{"formula": "AuBaY", "sg": "No. 129", "xc": "r²SCAN", "worst-axis resistivity scaling figure of merit ρ0 × λ [×10⁻¹⁶ Ω m²]": 55.8}